Computed values

| Formula | Symmetry | Case | Theory | Result |
|---|---|---|---|---|
| SrTlO6Cl | P312 | - | GGA-PBEsol | elastic constant C44 31.00 GPa; Poisson's ratio (Hill average) 0.337; longitudinal speed of sound in a polycrystal 4.748 km/s; transverse speed of sound in a polycrystal 2.357 km/s; elastic Debye temperature 329.4 K |
| CuAuBa2As2 | P-6m2 | - | PET-OMat-S (machine-learned potential) | elastic constant C44 25.78 GPa; Poisson's ratio (Hill average) 0.267; longitudinal speed of sound in a polycrystal 3.591 km/s; transverse speed of sound in a polycrystal 2.025 km/s; elastic Debye temperature 223.1 K |
| SnInCu6 | P-6m2 | - | SevenNet-l3i5 (machine-learned potential) | elastic constant C44 29.57 GPa; Poisson's ratio (Hill average) 0.408; longitudinal speed of sound in a polycrystal 3.954 km/s; transverse speed of sound in a polycrystal 1.558 km/s; elastic Debye temperature 216.2 K |
| Ga3PAs2 | P-3m1 | on the lattice of In3PAs2 | GFN1-xTB (tight binding) | elastic constant C44 31.13 GPa; Poisson's ratio (Hill average) 0.320; longitudinal speed of sound in a polycrystal 4.349 km/s; transverse speed of sound in a polycrystal 2.238 km/s; elastic Debye temperature 277.2 K |
| LaKSeTe | R3m | - | PET-OMat-S (machine-learned potential) | elastic constant C44 16.07 GPa; Poisson's ratio (Hill average) 0.252; longitudinal speed of sound in a polycrystal 3.348 km/s; transverse speed of sound in a polycrystal 1.929 km/s; elastic Debye temperature 192.8 K |
| Zn3HgS3Se | P3m1 | - | PET-OMAD-S (machine-learned potential) | elastic constant C44 15.82 GPa; Poisson's ratio (Hill average) 0.348; longitudinal speed of sound in a polycrystal 4.138 km/s; transverse speed of sound in a polycrystal 1.999 km/s; elastic Debye temperature 241.2 K |
| OsPbF6 | R-3 | - | GGA-PBEsol | elastic constant C44 0.36 GPa; largest spin moment on one atom 1.139 μB |
| Pt3Co3Ni4 | P3m1 | - | MACE-MPA-0 (machine-learned potential) | elastic constant C44 36.59 GPa; Poisson's ratio (Hill average) 0.361; longitudinal speed of sound in a polycrystal 4.848 km/s; transverse speed of sound in a polycrystal 2.261 km/s; elastic Debye temperature 324.5 K |
| CrAl | P4/nmm | - | MACE-MPA-0 (machine-learned potential) | elastic constant C44 80.48 GPa; Poisson's ratio (Hill average) 0.267; longitudinal speed of sound in a polycrystal 6.916 km/s; transverse speed of sound in a polycrystal 3.897 km/s; elastic Debye temperature 546.0 K |
| AlCu2W | P4/mmm | - | PET-OMat-S (machine-learned potential) | elastic constant C44 137.4 GPa; Poisson's ratio (Hill average) 0.293; longitudinal speed of sound in a polycrystal 5.187 km/s; transverse speed of sound in a polycrystal 2.807 km/s; elastic Debye temperature 392.9 K |
| Sn3Pd12Cr | P4/mmm | - | SevenNet-l3i5 (machine-learned potential) | elastic constant C44 63.09 GPa; Poisson's ratio (Hill average) 0.359; longitudinal speed of sound in a polycrystal 4.471 km/s; transverse speed of sound in a polycrystal 2.097 km/s; elastic Debye temperature 277.7 K |
| Y3Cu3SeS5 | P31m | - | PET-OMat-S (machine-learned potential) | elastic constant C44 27.42 GPa; Poisson's ratio (Hill average) 0.296; longitudinal speed of sound in a polycrystal 5.078 km/s; transverse speed of sound in a polycrystal 2.731 km/s; elastic Debye temperature 329.6 K |
| V3Re5 | P4/mmm | - | PET-OMat-S (machine-learned potential) | elastic constant C44 136.8 GPa; Poisson's ratio (Hill average) 0.294; longitudinal speed of sound in a polycrystal 5.445 km/s; transverse speed of sound in a polycrystal 2.941 km/s; elastic Debye temperature 402.5 K |
| Ga3Co2Mn | P4/mmm | - | PET-OMat-S (machine-learned potential) | elastic constant C44 90.53 GPa; Poisson's ratio (Hill average) 0.300; longitudinal speed of sound in a polycrystal 5.217 km/s; transverse speed of sound in a polycrystal 2.788 km/s; elastic Debye temperature 399.8 K |
| BeCAs2 | I-42d | - | PET-OMat-S (machine-learned potential) | elastic constant C44 39.57 GPa; Poisson's ratio (Hill average) 0.329; longitudinal speed of sound in a polycrystal 5.504 km/s; transverse speed of sound in a polycrystal 2.780 km/s; elastic Debye temperature 370.9 K |
| ZnIr4Sc3 | R-3m | - | PET-OMat-S (machine-learned potential) | elastic constant C44 54.99 GPa; Poisson's ratio (Hill average) 0.329; longitudinal speed of sound in a polycrystal 4.472 km/s; transverse speed of sound in a polycrystal 2.260 km/s; elastic Debye temperature 298.6 K |
| SnGe2O6 | P-31m | - | MACE-MPA-0 (machine-learned potential) | elastic constant C44 115.0 GPa; Poisson's ratio (Hill average) 0.258; longitudinal speed of sound in a polycrystal 7.318 km/s; transverse speed of sound in a polycrystal 4.178 km/s; elastic Debye temperature 630.7 K |
| MoRu2Zn | Fm-3m | - | AM05 | elastic constant C44 122.6 GPa; Poisson's ratio (Hill average) 0.331; longitudinal speed of sound in a polycrystal 6.131 km/s; transverse speed of sound in a polycrystal 3.079 km/s; elastic Debye temperature 429.5 K |
| HoKSe2 | R-3m | - | PET-OMat-S (machine-learned potential) | elastic constant C44 21.93 GPa; Poisson's ratio (Hill average) 0.237; longitudinal speed of sound in a polycrystal 3.625 km/s; transverse speed of sound in a polycrystal 2.128 km/s; elastic Debye temperature 227.9 K |
| In2Ga5As7 | R3m | - | PET-OMat-S+D3(BJ) (machine-learned potential) | elastic constant C44 28.66 GPa; Poisson's ratio (Hill average) 0.274; Vickers hardness (empirical estimate) 4.870 GPa; longitudinal speed of sound in a polycrystal 4.411 km/s; transverse speed of sound in a polycrystal 2.460 km/s; elastic Debye temperature 280.6 K |
| Mg3GaN3 | P63/mmc | - | PET-OMat-S (machine-learned potential) | elastic constant C44 38.22 GPa; Poisson's ratio (Hill average) 0.297; longitudinal speed of sound in a polycrystal 6.905 km/s; transverse speed of sound in a polycrystal 3.708 km/s; elastic Debye temperature 509.4 K |
| GaRh6Hf | P4/mmm | - | PET-OMat-S (machine-learned potential) | elastic constant C44 126.7 GPa; Poisson's ratio (Hill average) 0.326; longitudinal speed of sound in a polycrystal 5.090 km/s; transverse speed of sound in a polycrystal 2.586 km/s; elastic Debye temperature 351.6 K |
| AlIn2N2P | P3m1 | - | MACE-MPA-0 (machine-learned potential) | elastic constant C44 22.79 GPa; Poisson's ratio (Hill average) 0.353; Vickers hardness (empirical estimate) 4.780 GPa; longitudinal speed of sound in a polycrystal 5.181 km/s; transverse speed of sound in a polycrystal 2.468 km/s; elastic Debye temperature 322.6 K |
| Ti2TaMn3 | P4/mmm | - | MACE-MPA-0 (machine-learned potential) | elastic constant C44 60.84 GPa; Poisson's ratio (Hill average) 0.317; longitudinal speed of sound in a polycrystal 5.892 km/s; transverse speed of sound in a polycrystal 3.049 km/s; elastic Debye temperature 425.3 K |